First-principles data

BeHgZnSe3 (Imm2) by DSH → calculated band gap 2.06 eV
RuPt5 (Cmmm), on the lattice of RuIr5 by r2SCAN → lowest optical phonon at the zone centre (negative if imaginary) 118.4 cm⁻¹
HgZn3SeTe3 (R3m), at 3 GPa by evGW0@r2SCAN → calculated band gap 0.91 eV
ilmenite-type SnTiO3 by HISS → volume 16.4 Å³ per atom
NbVO5 (Pmn21), +1.6% biaxial strain in the (001) plane by r2SCAN → longest distance from V to its first shell of neighbours 1.745 Å, strain normal to the (001) plane -1.272 %
TiSnO4 (Cmmm) by HSE06 → lattice constant a 6.599 Å, lattice constant b 6.627 Å, lattice constant c 3.061 Å, density 5.719 g/cm³, mean distance to the nearest neighbour 1.975 Å, mean distance from Ti to its 6 nearest neighbours 1.965 Å
HgV2O6 (Amm2) by PBEsol → formation energy -1.83 eV per atom
CaZnSn (P4/nmm) by PET-OMAD-S (machine-learned potential) → shear modulus (Hill average) 24.40 GPa, Young's modulus (Hill average) 62.42 GPa, elastic constant C11 79.46 GPa, elastic constant C12 25.38 GPa, elastic constant C13 34.33 GPa, elastic constant C33 76.54 GPa
Sr2RuAgN (P4/mmm) by r2SCAN → density of states within about 0.2 eV of the Fermi level 0.372 states/eV per atom, Drude plasma energy (mean over directions) 4.407 eV, Drude plasma energy (in the basal plane) 2.318 eV, Drude plasma energy (along c) 6.892 eV, resistivity times mean free path, ρλ (mean over directions) 17.45 10⁻¹⁶ Ω m², resistivity times mean free path, ρλ (in the basal plane) 53.56 10⁻¹⁶ Ω m²
Pt2IrGe (Fmmm) by optB88-vdW → density of states within about 0.2 eV of the Fermi level 0.673 states/eV per atom
Pt2Au3 (R-3m), -1% biaxial strain in the (0001) plane by r2SCAN → strain normal to the (0001) plane 1.164 %
ordered Sn0.4Si0.1Ge0.5 (R3m), at 2 GPa by r2SCAN → volume 26.4 Å³ per atom
HgCd2Zn3Te6 (P3m1) by HSE06 → calculated band gap 1.19 eV
SrLiSb (P-6m2) by optB88-vdW → hole mass (harmonic mean over directions) 0.400 m_e, shear modulus (Hill average) 23.24 GPa, Young's modulus (Hill average) 56.46 GPa, elastic constant C11 77.99 GPa, elastic constant C12 18.98 GPa
Pb3Sn2Se2Te3 (Imm2) by PET-MAD-S 1.6 (machine-learned potential) → formation energy -0.47 eV per atom
La2TeH4 (R-3m) by PBEsol → elastic Debye temperature 341.3 K
Ru5Ir (P-62m) by r2SCAN → calculated band gap 0.00 eV
Ru2Rh4In5Ga (I4mm), +3% uniaxial strain along [110], other dimensions held by r2SCAN+rVV10 → density of states within about 0.4 eV of the Fermi level 0.395 states/eV per atom, energy relative to the unstrained cell 11.03 meV/atom, uniaxial stress, positive in tension 7.213 GPa
Cr3W5 (Im-3m) by PET-OMat-S (machine-learned potential) → lowest optical phonon at the zone centre (negative if imaginary) 103.8 cm⁻¹
Ag2InGaO4 (P-6m2) by r2SCAN → electron effective mass 0.33 electron masses
ZnO (I4cm), -4.5% biaxial strain in the (110) plane, other dimensions held by r2SCAN → energy relative to the unstrained cell 57.32 meV/atom, mean in-plane stress, positive in tension -16.59 GPa
CuAgIn (Cc) by BLYP (remark: doubtful: it includes the strain energy of another functional's geometry) → formation energy 0.13 eV per atom
ZrSn2S2Se4 (P3m1) by r2SCAN+D3(BJ) (remark: without LO-TO splitting) → highest zone-center phonon 324 cm⁻¹
In2Al2AsSb3 (P-4m2) by r2SCAN → lowest optical phonon at the zone centre (negative if imaginary) 47.28 cm⁻¹